Computed values

formula & symmetry & system & functional & formation energy [eV per atom] \\
\hline
Pb2 Se1 Sn1 Te2 & P$\bar{3}$m1, trigonal & - & PBE & -0.42 \\
Mo1 S2 Se2 Ti1 & P3m1, trigonal & - & PBE+D3(BJ) & -0.97 \\
Hf1 Te4 V1 & - & 2D sheet & PET-OMat-S (machine-learned potential) & -0.55 \\
Ag1 Co1 Sn8 & C222, orthorhombic & - & SevenNet-l3i5 (machine-learned potential) & -0.05 \\